Ca3PtZn3 in P-1, Hg substituting for Zn (9-fold site), 1 in 12 | PBEsol | electronic DOS in a window of about ±0.4 eV centered on the Fermi energy 0.600 states/eV per atom